We ran DD-RSH-CAM on interstitial Al (Alᵢ) in ordered Hf₀.₅Zr₀.₅O₂ in P2₁ (an ordered alloy) (remark: a lower state may be missing; a further charge may be stable; this method missed its lab check) and found that its highest stable charge is 3 e and its lowest stable charge is -1 e.